Simulation summary

CsCl-type TmTl (110) on top of CsCl-type PrCd (110) / r2SCAN+rVV10 / interfacial work of separation 2.12 J/m^2 / shortest interfacial contact distance 3.23 Å / contact potential difference V_CPD 0.26 eV